Calculated properties

crystal; symmetry; system; functional; result
geikielite (MgTiO3); R-3; Cu substituting for Ti, 25% Cu; PBEsol; "net spin moment of the cell 1 μB; largest spin moment on one atom 0.429 μB"
B1 Hf3 Ni2 Rh3; No. 189; neutral Rh_{Ni}, 27 atoms per supercell, pure elements as reference; PBEsol; formation energy -0.03 eV